First-principles data

| Formula | Symmetry | Case | Method | Remark | Formation enthalpy [eV/atom] | experiment |
|---|---|---|---|---|---|---|
| HfZrRu2N4 | P2/m | - | DFT-PBEsol | - | -0.91 | - |
| monoclinic RuPS | P2₁/c, monoclinic | - | DFT-r2SCAN | - | -0.69 | - |
| trigonal NaCuMnTeSe | P3m1, trigonal | 3 + 3 superlattice | DFT-PBEsol | - | -0.39 | - |
| monoclinic Sc₃BiSbTe | P2/m, monoclinic | 1 + 1 superlattice | DFT-PBEsol | - | -0.98 | - |
| orthorhombic BaSrNi₂Zn₂Ge₄ | C222, orthorhombic | - | DFT (LDA) | doubtful: it includes the strain energy of another functional's geometry | -0.44 | - |
| SrCaMgH6 | P3m1 | 1 + 1 superlattice | RPA@r2SCAN | - | -0.49 | - |
| monoclinic LaYTa₂O₈ | P2, monoclinic | 1 + 1 superlattice | DFT-HSE06 | - | -3.41 | - |
| monoclinic Ni₃Cu | C2/m, monoclinic | - | MACE-MPA-0 (machine-learned potential) | - | 0.03 | - |
| cubic TaCo₂ | Fd-3m, cubic | - | DFT-PBEsol | - | -0.26 | - |
| triclinic AgAuAl₂ | P-1, triclinic | 2 + 2 superlattice | DFT (LDA) | doubtful: it includes the strain energy of another functional's geometry | -0.27 | - |
| tetragonal Zr₂Ti₂IrCu | P4/mmm, tetragonal | 1 + 1 superlattice | r2SCAN+SOC | - | -0.42 | - |
| Ta2VMn | P4/mmm | - | optB88-vdW | doubtful: it includes the strain energy of another functional's geometry | -0.14 | - |
| tetragonal Zr₂Si | P4/nmm, tetragonal | - | DFT (LDA) | - | -0.74 | Zr2Si (I4/mcm): formation enthalpy -210 kJ/mol (298 K) |
| monoclinic ordered Hf₀.₅Ti₀.₅V₃ | P2₁/m, monoclinic | 2 + 2 superlattice | r2SCAN+D3(BJ) | - | 0.07 | - |
| trigonal K₂ScInO₄ | P-3m1, trigonal | 1 + 1 superlattice | DFT-HSE06 | - | -2.26 | - |
| cubic MgVIrZn | F-43m, cubic | - | SevenNet-0 (machine-learned potential) | - | -0.23 | - |